DFT results

| compound | system | method | minimum adsorbate–surface Si–W distance [Å] | shortest Si_ads–Si_surf distance [Å] | longest intra-adsorbate Si-H bond length [Å] |
|---|---|---|---|---|---|
| SiH3 adsorbed on Si-terminated tetragonal WSi2(112) precovered with 4.8 CH3 per nm² | 1.24 nm² cell | rev-vdW-DF2 | 2.65 | 2.73 | 1.51 |